Simulation summary

a-SiO2 surface, OH coverage 4.1 nm⁻², etch step (*O)2SiF(OH) + HF(g) + HF(g) → (*O)2SiF2 + HF(g) + H2O(g) (HF replacing OH, with a second HF as the proton's relay), at a site where one Si atom starts bonded to F at 1.59, O at 1.59, O at 1.61, O at 1.63 Å, 1.45 nm² cell
functional: ωB97M-V//r2SCAN+rVV10
remark: r2SCAN+rVV10 missed its lab check on barriers; one patch of a glass that a learned potential made; one site of one small amorphous model; the reference surface relaxed to a lower form; the surface is metastable, as it has a lower form
activation barrier relative to the adsorbed state: 0.75 eV
transition-state energy relative to the separated reactants: -0.25 eV
reverse barrier from the adsorbed products: 0.93 eV
max_(i<j) (Ej − Ei) along the reaction path, including desorption: 0.95 eV